Task: estimate the r2SCAN+rVV10 result for Sc₃HfSb₄ (Cmmm).
Answer: mean imaginary part of the interband dielectric function from 800 to 2500 nm 11

Task: estimate the r2SCAN+rVV10 result for the Mössbauer signal from 119Sn nuclei in TlSnBr₂F (P2₁/m).
Answer: Sn IS vs. CaSnO₃ or SnO₂ 3.63 mm/s, tin quadrupole splitting Δ 1.26 mm/s, electric field gradient Vzz at Sn -15.1 ×10²¹ V/m² and ηQ(Sn) 0.18

Q: What does r²SCAN give for WAlGe (P3₂12)?
A: The mean Bader effective charge QB of W is -0.89 e, the mean Bader effective charge QB of Al is 1.76 e and the mean Bader effective charge QB of Ge is -0.86 e.

Task: estimate the r2SCAN+U result for CuIrTaO6 (Pc).
Answer: formation energy per atom -1.72 eV per atom

Q: What does r2SCAN+rVV10 give for Pd₃IrTe₈ (C2/m)?
A: The palladium 4d occupation number per atom is 9.1, the mean energy of the filled palladium 4d states measured from the Fermi level is -3.82 eV, the iridium 5d occupation number per atom is 8.1, the mean energy of the filled iridium 5d states measured from the Fermi level is -3.02 eV, the tellurium 5s occupation number per atom is 1.9 and the mean energy of the filled tellurium 5s states measured from the Fermi level is -11.70 eV.

Task: estimate the r2SCAN shifted to the HSE06 gap result for K₂NiRh₂Se₆ (C2/m).
Answer: long-wavelength refractive index 3.45, optical dielectric constant 11.9, index of refraction at 589 nm 2.14, long-wavelength birefringence 1.022, birefringence value (Δn) at λ = 589 nm 0.292 and optical absorption edge at 1 μm⁻¹ (direct transitions only) 1.31 eV

Task: estimate the r²SCAN result for MgAg₄As₂ (R-3m).
Answer: calculated energy band gap 0.00 eV

Task: estimate the r2SCAN+U shifted to the HSE06 gap result for CsMnP4O12 (P21).
Answer: long-wavelength refractive index 1.61, optical dielectric constant 2.60, index of refraction at 589 nm 1.63, long-wavelength birefringence 0.059, birefringence value (Δn) at λ = 589 nm 0.070 and Abbe no. 42

Task: estimate the r²SCAN result for Mg6In5Al (Immm).
Answer: intraband plasma frequency 8.61 eV, rms electron group velocity at EF 13.1 ×10⁵ m/s, resistivity–mean free path product (ρλ) 9.12 ×10⁻¹⁶ Ω m², lowest free-carrier plasma energy 8.04 eV, largest intraband plasma frequency 8.94 eV and ρ0λ along the best axis 8.54 ×10⁻¹⁶ Ω m²

Q: What does r²SCAN give for Sr₂AgZnF₈ (P-1)?
A: The opposite-spin valence band edge below the VBM is 0.58 eV and the opposite-spin conduction band edge above the CBM is 3.18 eV.

Task: estimate the r²SCAN result for Ca3Mg12Rh4 (P63/mmc).
Answer: orbital-resolved DOS at EF for Ca 3d (eV⁻¹ per Ca atom) 0.56 and orbital-resolved DOS at EF for Rh 4d (eV⁻¹ per Rh atom) 0.42

Q: What does r²SCAN give for PtPb₄ (P4/nbm)?
A: The imaginary part of the interband dielectric function at 0.5 eV is 98, the imaginary part of the interband dielectric function at 0.75 eV is 73, the imaginary part of the interband dielectric function at 1 eV is 58, the imaginary part of the interband dielectric function at 1.25 eV is 45, the imaginary part of the interband dielectric function at 1.5 eV is 35 and the imaginary part of the interband dielectric function at 2 eV is 18.

Task: estimate the r²SCAN result for CuPtAsO₆ (P-31c).
Answer: As–O nearest-neighbor distance 1.84 angstrom, Pt–O nearest-neighbor distance 1.98 angstrom and Cu–O nearest-neighbor distance 2.07 angstrom

Q: What does r²SCAN give for TaMnCo (Imma)?
A: The calculated energy band gap is 0.00 eV.

Task: estimate the r²SCAN result for Zr3MnRu2 (P4/mmm).
Answer: intraband plasma frequency 3.17 eV, rms electron group velocity at EF 3.66 ×10⁵ m/s, resistivity–mean free path product (ρλ) 19.6 ×10⁻¹⁶ Ω m², lowest free-carrier plasma energy 1.84 eV, largest intraband plasma frequency 3.66 eV and ρ0λ along the best axis 14.5 ×10⁻¹⁶ Ω m²

Task: estimate the r²SCAN result for Ag2Mo2O7 (P-1).
Answer: shear modulus G 17.9 GPa, tensile modulus 49.0 GPa, Poisson ratio 0.37, crystal density 5.90 g/cm^3, incompressibility K 51.0 GPa and universal elastic anisotropy index 1.6